We ran DFT-HSE06 on the gallium–nitrogen complex (Ga_Zn–N_O) in zinc oxide (charge +1, spin 1/2, about Cs symmetry, nucleus: Zn with 3 O at 1.96 to 1.99 Å and 1 N at 2.00 Å, 2.0 Å from the atom with the most spin, mean of 2 alike) (remark: the isotropic part lacks core polarization) and found that its ⁶⁷Zn isotropic hyperfine interaction A_iso is -15.8 MHz and its axial component (A∥ − A_iso)/2 of the ⁶⁷Zn hyperfine tensor is 2.82 MHz.